{"formula": "ordered Na1.5Li1.5Sb", "sg": "P3m1, No. 156", "xc": "PET-MAD-S 1.6 (machine-learned potential)", "elastic stiffness constant C44 [GPa]": 7.56}
{"formula": "WMoN2", "sg": "P3m1", "xc": "PET-OMAD-S (machine-learned potential)", "elastic stiffness constant C44 [GPa]": 213.3, "Hill-averaged Poisson ratio": 0.276, "longitudinal wave velocity of the polycrystalline aggregate [km/s]": 6.880, "transverse acoustic velocity vT in polycrystalline form [km/s]": 3.827, "elastic Debye temperature θD [K]": 590.4}